{"compound": "amorphous indium gallium zinc oxide with an atomic ratio of In:Ga:Zn = 1:3:2", "system": "In atom (neighbours O at 2.12, 2.15, 2.16, 2.24, 2.29 and 2.32 Å; nearest metal Ga at 3.02 Å; 2.46 Å from the defect) at interstitial H (charge +1; as a hydroxyl; nearest metals Zn at 2.4 Å, In at 2.5 Å, In at 2.8 Å, Ga at 2.9 Å and Zn at 2.9 Å)", "method": "LAK on r²SCAN geometries", "remark": "such values missed their lab check, which had only other elements; a learned potential made the glass", "C_Q(¹¹⁵In) [MHz]": 174, "electric-field-gradient (EFG) asymmetry η": 0.87}
{"compound": "adsorbate-free In₂O₃(111) (bixbyite)", "system": "reaction InCl3(PMe3)2* + 3 H* (on O) → In vacancy holding 3 H + InCl3(PMe3)2(g) at a top In atom (originally bonded to 5 O), 1.78 nm² cell", "method": "r²SCAN+rVV10", "remark": "not checked against measurements; a state may be metastable", "energy change on desorption of the etch product [eV]": 2.73}